Simulation summary

zirconium vanadium nickel arsenide ZrV2Ni4As4 (No. 6) by r2SCAN meta-GGA -> mean Bader charge (Zr) 1.66 e, mean Bader charge (V) 1.13 e, mean Bader charge (Ni) -0.17 e, mean Bader charge (As) -0.81 e
YbPt4Hg (F-43m) by r2SCAN meta-GGA -> mean Bader charge (Yb) 1.64 e, mean Bader charge (Pt) -0.44 e, mean Bader charge (Hg) 0.12 e
La8Ge5S (I-4) by r2SCAN meta-GGA -> mean Bader charge (La) 1.36 e, mean Bader charge (Ge) -1.87 e, mean Bader charge (S) -1.49 e
titanium tin nitride Ti5Sn3N (No. 193) by r2SCAN meta-GGA -> mean Bader charge (Ti) 1.22 e, mean Bader charge (Sn) -1.43 e, mean Bader charge (N) -1.80 e
Sc2Ni (Pnma) by r2SCAN meta-GGA -> mean Bader charge (Sc) 1.31 e, mean Bader charge (Ni) -2.62 e
CaInAl (P-6m2) by r2SCAN meta-GGA -> mean Bader charge (Ca) 1.32 e, mean Bader charge (In) -1.42 e, mean Bader charge (Al) 0.10 e
Mn(HSO4)2·H2O (No. 14) by r²SCAN+U+rVV10 -> mean Bader charge (Mn) 1.66 e, mean Bader charge (H) 0.65 e, mean Bader charge (S) 4.07 e, mean Bader charge (O) -1.38 e
intermetallic NiPdCu4 (No. 123) by r2SCAN meta-GGA -> mean Bader charge (Ni) -0.05 e, mean Bader charge (Pd) -0.29 e, mean Bader charge (Cu) 0.08 e